First-principles data

orthorhombic Cs4 H2 I3 P1 [Fmm2] was studied in r2SCAN, where its atomic volume equals 39 Å³ per atom.